DFT results

At the DFT-r2SCAN level, S bound to the Ni vacancy in Ni₂Al₃ [No. 164] (S neighboring 7 Al, incl. Ni vacancy formation, μ_S from H₂S with H₂ as product, μ_Ni from pure Ni) (remark: not checked against measurements) shows a heat of solution without zero-point correction of 2.29 eV and a ZPE-corrected solution energy of 2.20 eV.
According to PBEsol on rescaled r2SCAN geometries, F bound to the Ru vacancy in RuTi [No. 221] (F coordinated by 1 Ru and 4 Ti, vacancy formation energy included, F from HF releasing H₂, removed Ru referenced to elemental Ru) (remark: not checked against measurements) has a heat of solution without zero-point correction of 2.88 eV and a ZPE-corrected solution energy (ZPE from r2SCAN) of 2.82 eV.
According to DFT-r2SCAN, Ti_i in a-SiCN:H ([H] = 21 at.%) (q = +1, E_F = E_g/2 above the VBM, average of the lowest-energy sites of all cells) (remark: not checked against measurements; the glass is a bond-switching model; the guest binds to a flaw of the glass in some cells) has a solution energy relative to bulk Ti of -1.72 eV and a solution energy (atomic Ti reference) of -6.37 eV.
At the PBEsol on r2SCAN geometries level, niobium interstitial in amorphous Ta₃₉Al₁₄N₄₇ (largest-void insertion with ionic relaxation, mean of the per-site values) (remark: not checked against measurements; a learned potential made the glass) shows a solution energy relative to bulk Nb of 0.63 eV.
According to DFT-r2SCAN, C bound to the Nb vacancy in niobium nitride [No. 187] (C in 1-fold N coordination, displaced host N, vacancy-formation cost included, C sourced from CH₄ → H₂ release, removed Nb to elemental Nb) (remark: not checked against measurements) has a heat of solution without zero-point correction of 8.05 eV and a ZPE-corrected solution energy of 7.52 eV.
At the DFT-r2SCAN level, B bound to the Ta vacancy in Ta₄N₅ [No. 87] (B neighboring 3 N, incl. Ta vacancy formation, μ_B from B₂H₆ with H₂ as product, μ_Ta from pure Ta) (remark: not checked against measurements) shows a heat of solution without zero-point correction of 2.90 eV and a ZPE-corrected solution energy of 2.59 eV.
At the r2SCAN+rVV10 level, one N2 molecule in SnO₂ with an amorphous structure (lowest-energy interstitial site of one cell, centre 2.63 Å from the nearest pristine host atom, shortest contact with the host N···O 2.61 Å) (remark: not checked against measurements; a learned potential made the glass; for the intact gas, which may also react with the glass) shows a solution energy E_sol (gas-phase reference, negative = bound) of -0.06 eV and a zero-point energy correction to the solution energy of 0.05 eV.
At the PBEsol on r2SCAN geometries level, palladium interstitial in amorphous Si₃N₄ (q = +1, E_F = E_g/2 above the VBM, average of the lowest-energy sites of all cells) (remark: not checked against measurements; a learned potential made the glass; the guest binds to a flaw of the glass in some cells) shows a solution energy relative to bulk Pd of 1.96 eV and a solution energy (atomic Pd reference) of -2.48 eV.
At the DFT-r2SCAN level, interstitial Rh in Ta4N3 [I4/mmm] (vacancy-ordered rock-salt structure) (remark: not checked against measurements; the ideal crystal is unstable in this method) shows a solution energy of Rh relative to bulk Rh of 4.66 eV.
According to DFT-r2SCAN, interstitial Cr in TiC [Fm-3m] (remark: not checked against measurements) has a solution energy of Cr relative to bulk Cr of 6.71 eV.
At the DFT-r2SCAN level, a C interstitial defect in Ti₂AlN [No. 194] (energetically preferred kick-out site, C on the N site with the N atom pushed off-lattice, C coordinated by 6 Ti, CH₄ as C source, H₂ as by-product) (remark: not checked against measurements; the lowest interstitial has a host atom off its site, which may take a high barrier to reach; in the undisturbed crystal it would dissolve less, bind to vacancies more strongly and perhaps move faster) shows a heat of solution without zero-point correction of 1.70 eV and a ZPE-corrected solution energy of 1.15 eV.
According to r2SCAN on r2SCAN+rVV10 geometries, one N2 molecule in Ga₂O₃ with an amorphous structure (lowest-energy interstitial site of one cell, centre 0.77 Å from the nearest pristine host atom, shortest contact with the host N···O 2.48 Å) (remark: not checked against measurements; a learned potential made the glass; bonds of the glass change) has a solution energy E_sol (gas-phase reference, negative = bound) of 1.24 eV.
At the PBEsol on r2SCAN geometries level, an extra Cr atom in hydrogenated amorphous silicon carbonitride (SiCN:H) with 39% H (charge 0, mean over cells' lowest sites) (remark: not checked against measurements; the glass is a bond-switching model) shows a solution energy relative to bulk Cr of 2.52 eV and a solution energy (atomic Cr reference) of -2.22 eV.
At the optB86b-vdW on r2SCAN geometries level, substitutional Ta on the Zr site in zirconium carbide [No. 225] (rich limits from the elemental reference phases or the onset of spontaneous vacancy formation, neglecting secondary compound phases) (remark: not checked against measurements) shows a solution energy of Ta under Zr-rich conditions, relative to bulk Ta of -0.57 eV and a solution energy of Ta under C-rich conditions, relative to bulk Ta of -1.76 eV.
According to DFT-r2SCAN, Pt on Ta's site in TaB2 [P6/mmm] (remark: not checked against measurements; the ideal crystal is unstable in this method) has a heat of solution of platinum (references: bulk Pt and bulk Ta) of 3.27 eV.
At the PBEsol on r2SCAN geometries level, zinc interstitial in amorphous Zr₂Al₂O₇ (for q = 0, averaged over cells with only the lowest-energy site of each counted) (remark: not checked against measurements; a learned potential made the glass; charge or spin leaves the guest in some cells) shows a solution energy relative to bulk Zn of 1.84 eV and a solution energy (atomic Zn reference) of 0.26 eV.
At the PBEsol on r2SCAN geometries level, an extra Mo atom in amorphous ZrB2 (relaxed from the largest voids, mean over sites) (remark: not checked against measurements; a learned potential made the glass) shows a solution energy relative to bulk Mo of 0.15 eV.
According to RPBE on r2SCAN geometries, Zn on Al's site in RhAl [Pm-3m] (remark: not checked against measurements) has a heat of solution of zinc (references: bulk Zn and bulk Al) of 0.83 eV.
At the PBEsol on r2SCAN geometries level, germanium interstitial in amorphous Ta₃N₅ (q = +2, E_F = E_g/2 above the VBM, average of the lowest-energy sites of all cells) (remark: not checked against measurements; a learned potential made the glass; charge or spin leaves the guest in some cells) shows a solution energy relative to bulk Ge of -1.01 eV and a solution energy (atomic Ge reference) of -5.16 eV.
According to RPBE on rescaled r2SCAN geometries, S trapped at a vacancy of W in WC [P-6m2] (S next to 2 C, including the vacancy's formation, S taken from H2S with release of H2, removed W referred to the pure element) (remark: not checked against measurements) has a heat of solution without zero-point correction of 6.95 eV and a ZPE-corrected solution energy (ZPE from r2SCAN) of 6.88 eV.
According to RPBE on r2SCAN geometries, substitutional Cu on the Al site in OsAl [No. 221] (rich limits from the elemental reference phases or the onset of spontaneous vacancy formation, neglecting secondary compound phases) (remark: not checked against measurements) has a solution energy of Cu under Os-rich conditions, relative to bulk Cu of 1.29 eV and a solution energy of Cu under Al-rich conditions, relative to bulk Cu of 2.02 eV.
According to optB86b-vdW on r2SCAN geometries, V on Nb's site in Nb4N3 [I4/mmm] (the lowest of the inequivalent sites, rich limits set by the pure elements or spontaneous vacancies, ignoring other compounds) (remark: not checked against measurements) has a solution energy of V under Nb-rich conditions, relative to bulk V of 0.27 eV and a solution energy of V under N-rich conditions, relative to bulk V of -1.75 eV.
According to r2SCAN+rVV10, one NH3 molecule in Si₄₄O₆₆ model of amorphous SiOₓ with x = 1.5 (lowest-energy interstitial site of one cell, centre 2.47 Å from the nearest pristine host atom, shortest contact with the host N···Si 2.18 Å) (remark: not checked against measurements; the glass is a bond-switching model) has a solution energy E_sol (gas-phase reference, negative = bound) of -0.69 eV and a zero-point energy correction to the solution energy of 0.13 eV.
According to PBEsol on r2SCAN geometries, an extra Ir atom in organosilicate glass (SiCOH) with one methyl group to three Si (charge -1, Fermi level at mid-gap, mean over cells' lowest sites) (remark: not checked against measurements; the glass is a bond-switching model) has a solution energy relative to bulk Ir of 4.88 eV and a solution energy (atomic Ir reference) of -3.49 eV.